[transition-state theory on optB88-vdW//r²SCAN+rVV10] aminated monoclinic HfO2(001), with 3.8 bridging NH2 and 3.8 bridging OH per nm², RuO4 adsorbed, 1.06 nm² cell (remark: not checked against measurements; includes a rearrangement of the surface; the slab has a lower form): Arrhenius activation energy of molecular desorption at 250 °C = 0.76 eV, log10 of the rate constant for non-dissociative desorption in s⁻¹ at 150 °C = 8.2, log10 of the rate constant for non-dissociative desorption in s⁻¹ at 250 °C = 9.9, log10 of the rate constant for non-dissociative desorption in s⁻¹ at 350 °C = 11.1, log10 of the rate constant for non-dissociative desorption in s⁻¹ at 450 °C = 11.9
[transition-state theory on HSE06-D3(BJ)//r²SCAN+rVV10] SiO2 (amorphous, dried, strained exposed Si, 1.4 free OH/nm²), HfCl4 adsorbed on a full inhibitor layer of (dimethylamino)trimethylsilane (bound by SiMe3(NMe2) → SiC3H9* + C2H6N*; 0.7 per nm²), cell footprint 1.45 nm² (remark: not checked against measurements; one patch of a glass that a learned potential made; the slab has a lower form; with estimated vibrations): Arrhenius activation energy of molecular desorption at 250 °C = 1.01 eV, log10 of the rate constant for non-dissociative desorption in s⁻¹ at 150 °C = 6.1, log10 of the rate constant for non-dissociative desorption in s⁻¹ at 250 °C = 8.4, log10 of the rate constant for non-dissociative desorption in s⁻¹ at 350 °C = 10.0